the gas-phase dissociation TaOCl⁺ → TaO + Cl⁺
functional: ωB97M-V//ωB97X-D3(BJ)
remark: not checked against measurements
E_diss at 0 K: 9.32 eV